First-principles data

a qubit's simulation run on β-Sn (I41/amd), resistance: 4, gap: 0.67 finished: qubit's frequency = 28.9 GHz
a qubit's simulation run on cubic Pb3Bi (Pm-3m), resistance: 4, gap: 1.91 finished: qubit's frequency = 49.3 GHz